Calculated properties

r²SCAN predicts that Cu4 Sc3 Si4 in Immm has an rms displacement u$_{rms}$ of Si along [100] at T = 298 K of 0.068 angstrom, a u$_{rms}$(Si) along b at 298 K of 0.078 angstrom and a Si c-axis RMS displacement at 298 K of 0.071 angstrom.
r²SCAN predicts that S-MgCuAl$_2$ has an rms displacement u$_{rms}$ of Al along [100] at T = 298 K of 0.087 angstrom, a u$_{rms}$(Al) along b at 298 K of 0.089 angstrom and an Al c-axis RMS displacement at 298 K of 0.079 angstrom.
r²SCAN predicts that B2 Ca1 O8 Si2 in P$\bar{1}$ has an rms displacement u$_{rms}$ of B along [100] at T = 298 K of 0.057 angstrom, a u$_{rms}$(B) along b at 298 K of 0.062 angstrom, a B c-axis RMS displacement at 298 K of 0.061 angstrom, an rms displacement u$_{rms}$ of O along [100] at T = 298 K of 0.060 angstrom, a u$_{rms}$(O) along b at 298 K of 0.061 angstrom and an O c-axis RMS displacement at 298 K of 0.059 angstrom.
r2SCAN+U gives Ge1 Ni1 O6 Pt1 in P$\bar{3}$1c an O c-axis RMS displacement at 298 K of 0.076 angstrom and an rms displacement of O perpendicular to c at 298 K of 0.069 angstrom.
r²SCAN predicts that YScO2S in P4mm has a S c-axis RMS displacement at 298 K of 0.080 angstrom and an rms displacement of S perpendicular to c at 298 K of 0.104 angstrom.
r2SCAN+U gives Cs2 F6 K1 V1 in R$\bar{3}$m a F c-axis RMS displacement at 298 K of 0.152 angstrom and an rms displacement of F perpendicular to c at 298 K of 0.148 angstrom.
r²SCAN gives Rh2O3(II)-type Ga$_2$O$_3$ an rms displacement u$_{rms}$ of Ga along [100] at T = 298 K of 0.063 angstrom, a u$_{rms}$(Ga) along b at 298 K of 0.058 angstrom, a Ga c-axis RMS displacement at 298 K of 0.059 angstrom, an rms displacement u$_{rms}$ of O along [100] at T = 298 K of 0.066 angstrom, a u$_{rms}$(O) along b at 298 K of 0.062 angstrom and an O c-axis RMS displacement at 298 K of 0.065 angstrom.
r²SCAN predicts that Ba1 F5 I1 Pb2 in P4/nmm has a F c-axis RMS displacement at 298 K of 0.137 angstrom and an rms displacement of F perpendicular to c at 298 K of 0.141 angstrom.
r2SCAN+U gives Fe1 O4 U1 in Pca2$_1$ an rms displacement u$_{rms}$ of O along [100] at T = 298 K of 0.087 angstrom, a u$_{rms}$(O) along b at 298 K of 0.091 angstrom and an O c-axis RMS displacement at 298 K of 0.091 angstrom.
r²SCAN gives Fe2 La2 S5 in Cmc2$_1$ an rms displacement u$_{rms}$ of La along [100] at T = 298 K of 0.075 angstrom, a u$_{rms}$(La) along b at 298 K of 0.088 angstrom, a La c-axis RMS displacement at 298 K of 0.092 angstrom, an rms displacement u$_{rms}$ of Fe along [100] at T = 298 K of 0.106 angstrom, a u$_{rms}$(Fe) along b at 298 K of 0.108 angstrom and a Fe c-axis RMS displacement at 298 K of 0.117 angstrom.
r²SCAN predicts that Ba5 O9 Rh2 in P321 has a Ba c-axis RMS displacement at 298 K of 0.092 angstrom, an rms displacement of Ba perpendicular to c at 298 K of 0.096 angstrom, a Rh c-axis RMS displacement at 298 K of 0.062 angstrom, an rms displacement of Rh perpendicular to c at 298 K of 0.071 angstrom, an O c-axis RMS displacement at 298 K of 0.092 angstrom and an rms displacement of O perpendicular to c at 298 K of 0.099 angstrom.
r2SCAN+rVV10 predicts that Ba3 Ge1 S5 in Pnma has an rms displacement u$_{rms}$ of S along [100] at T = 298 K of 0.115 angstrom, a u$_{rms}$(S) along b at 298 K of 0.115 angstrom and a S c-axis RMS displacement at 298 K of 0.120 angstrom.